DFT results

| compound | symmetry | system | method | remark | result |
|---|---|---|---|---|---|
| ZrO2(-111) (monoclinic, hydroxylated, bridging OH at 4.5 nm⁻²) | - | surface Zr atom (bonded to 6 O, and to O of the adsorbate; 1.7 Å below the adsorbate-free surface's top heavy atom) beside intact adsorbed iPrOH, coverage 0.75 per nm² | r2SCAN+rVV10 | a bond of the surface opens | shortest Zr–O bond length 2.07 Å; length of the longest zirconium–oxygen bond 2.24 Å; Zr–O bond length to the adsorbate 2.24 Å |
| dissociative electron ionisation of an isolated HfCl3(NSi2H6) molecule giving neutral HfCl2(NSi2H6), Cl⁺ and 2 outgoing electrons | - | - | r2SCAN-D4//ωB97X-D3(BJ) | not checked against measurements | thermochemical threshold at 0 K 18.30 eV |
| the gas-phase ion-pair formation e⁻ + SbMe2(SMe) → SbMe(SMe)⁺ + CH3⁻ + e⁻ | - | - | ωB97M-V//ωB97X-D3(BJ) | not checked against measurements | thermochemical threshold at 0 K 9.38 eV |
| Ti-terminated rock-salt TiN(111) / CsCl-type RuAl(110) junction | - | listed from the bottom up, matched at 10:6 surface cells, strained by up to 1.2%, each crystal's close-packed rows turned from the last one's by 19° | r2SCAN | an idealized interface | areal net Bader charge density of the lower TiN slab 6.3 e/nm²; net Bader charge per unit area of the upper RuAl -6.3 e/nm² |
| amorphous indium gallium oxide with an atomic In:Ga ratio of 3:1 | - | In atom (bonded to 6 O; 3.59 Å from the defect) at an O vacancy holding two H (charge 0; as two H on metals; the missing O was bonded to 1 In and 2 Ga; nearest metals Ga at 1.8 Å, In at 2.2 Å, Ga at 2.5 Å, Ga at 2.9 Å and Ga at 3.5 Å) | HSE06 on r2SCAN geometries | such values missed their lab check, which had only other elements; a learned potential made the glass | ¹¹⁵In C_Q 237 MHz |
| B-niobium pentoxide | C2/c | Ti_Nb | HSE06 | - | d_NN(Ti–O) at q = +3 1.79 Å; off-center displacement of Ti (charge state +3) 0.49 Å; d_NN(Ti–O) at q = +2 1.84 Å; off-center displacement of Ti (charge state +2) 0.55 Å; d_NN(Ti–O) at q = -1 1.74 Å; off-center displacement of Ti (charge state -1) 0.04 Å |
| the reaction Ta(CH3O)5(g) + 2 SiH4(g) → TaSi2(s) + 5 CO(g) + 23/2 H2(g) | - | - | ωB97M(2) with measured sublimation enthalpies and rev-vdW-DF2's formation energy of the solid | the same calculation in ωB97M-V missed its lab check | ΔH_rxn(298 K) 7.19 eV |
| gas-phase protolysis Pt(MeCp)(CH3)3 + CH3OH → Pt(CH3O)(CH3)3 + MeCpH | - | MeCpH: 1-methylcyclopentadiene | PW6B95-D3(BJ)//ωB97X-D3(BJ) | the same calculation in ωB97M-V missed its lab check on transition metals' reaction enthalpies | ΔH_rxn at 298 K 147.8 kJ/mol |
| amorphous InGaZnO4 generated with a cooling rate of 270 K/ps | - | O atom (bonded to 2 Ga and 1 Zn; 3.58 Å from the defect) at an O vacancy (charge +2; the missing O was bonded to 3 In and 1 Zn; nearest metals In at 1.8 Å, Zn at 2.2 Å, In at 2.4 Å, In at 2.6 Å and Zn at 3.3 Å) | r2SCAN | not checked against measurements; a learned potential made the glass; includes a lasting rearrangement of the glass; without the cell's charged background, about 0.2 eV higher per unit of positive charge; with the core hole its sign may differ | initial-state oxygen 1s core-electron binding energy minus its mean value in the film without defects 0.27 eV; ΔE_B(O 1s, initial state) with respect to the same site in the defect-free cell 0.09 eV |
| organosilicate glass (SiCOH) with 25% of the bridging O atoms replaced by CH2 (Si32C16O48H32 supercell) | - | one CO2 molecule, at one cell's bottleneck, in a ring of 8 Si, 2 C and 6 O atoms, centred 1.58 Å from the nearest atom of the undisturbed glass, closest contact O to H 2.32 Å | transition-state theory on r2SCAN+rVV10 | not checked against measurements; the glass is a bond-switching model; uncertain by an order of magnitude or more; a real film may be far more permeable | common logarithm of that cell's permeation coefficient in mol/(m s Pa) for a dilute gas at 200 °C -19.4; common logarithm of that cell's permeation coefficient in mol/(m s Pa) for a dilute gas at 400 °C -18.1 |
| gas-phase reaction Zr(NMe2)2(OH)2 → Zr(NMe2)2(OH) + OH | - | - | a collision-limit estimate on PBE0-D3(BJ) | not checked against measurements | common logarithm of an upper bound on the high-pressure-limit rate constant in s⁻¹ at 200 °C -38.6; common logarithm of an upper bound on the high-pressure-limit rate constant in s⁻¹ at 300 °C -28.9; common logarithm of an upper bound on the high-pressure-limit rate constant in s⁻¹ at 400 °C -22.1 |
| polar Pca2₁ phase of Hf0.5Zr0.5O2 with 6.25 cat.% Ca and compensating vacancies on 3.12% of O sites | - | (111) film at 0% biaxial strain, one quasi-random Hf15Zr15Ca2O62 cell, single domain, axis 1 the long one and 3 along the polarization as counted from fluorite | r2SCAN+rVV10 | not checked against measurements | effective piezoelectric coefficient d33,f of a clamped film along the film normal -1.71 pm/V |
| Cu (111), bare | - | bis(ethylcyclopentadienyl)ruthenium adsorbed on a full inhibitor layer of 3-hexyne (bound by hexyne → C6H9* + ½ H2; 2.7 per nm²), less one molecule per cell,, 1.48 nm² cell | rev-vdW-DF2//r2SCAN+rVV10 | not checked against measurements | molecular adsorption energy, E(surface + molecule) − E(surface) − E(molecule) -0.89 eV |
| amorphous In-Ga-Zn oxide (In:Ga:Zn = 1:3:6) | - | O atom (neighbours Zn at 1.82 Å (which has 4 O), Zn at 1.89 Å (4 O), Zn at 1.91 Å (4 O); 2.63 Å from the defect) at an O vacancy (charge +2; the missing O was bonded to 1 Ga and 2 Zn; nearest metals Zn at 1.9 Å, Ga at 2.4 Å, Zn at 2.5 Å, Ga at 2.8 Å and Zn at 3.6 Å) | r2SCAN with half a core hole | such values missed their lab check; a learned potential made the glass | chemical shift of the O K absorption edge onset vs. the same atom with the defect absent -1.35 eV; E_centroid(with defect) − E_centroid(without defect) for the same atom's O K-edge absorption 0.08 eV |
| surface reaction Al(CH3)Cl_ads → Al(CH3)_ads + Cl_ads on single-crystal W(110) | - | - | r2SCAN+rVV10//rev-vdW-DF2 | the same calculation in rev-vdW-DF2 missed its lab check; a bond is so stretched that an adsorbate may be little more than its pieces | activation energy (E_a) relative to the adsorbed reactant state 0.04 eV |
| NH2 on Cp-precovered Mo(110) (1.7 Cp/nm²) | - | 1.75 nm² cell | rev-vdW-DF2 | this method missed its lab check on clean surfaces; the clean surface's cell may differ in width | adsorption energy difference from the bare surface (positive if weaker) 0.08 eV |